Simulation summary

[DFT (LDA)] trigonal Ir2TeSeF2 (space group P3m1), superlattice period 1 + 1: conduction-band effective mass = 1.44 m_0
[vdW-DF-cx] cubic TiNbCo4 (space group F-43m), superlattice period 1 + 1: density of electronic states g(E) within roughly 0.4 eV on either side of the Fermi level = 1.562 states/eV per atom, spin polarisation in the vicinity of the Fermi level = -7.64 %, largest single-site spin moment (m_max) = 0.294 μB
[RPA@r2SCAN] rhombohedral Al2PBi (space group R-3m): formation energy = -0.1 eV atom⁻¹
[PET-OMAD-S (machine-learned potential)] Mo2SiP (space group Pmc21), 1 + 1 superlattice: Voigt–Reuss–Hill shear modulus = 103.4 GPa, isotropic Young's modulus in the Voigt–Reuss–Hill (VRH) scheme = 265.0 GPa, largest normal-mode wavenumber at the simulation cell's Brillouin-zone center = 421.9 cm⁻¹, VRH Poisson's ratio = 0.281, speed of sound (longitudinal, polycrystalline) = 6.847 km/s, speed of sound (shear waves, polycrystal) = 3.776 km/s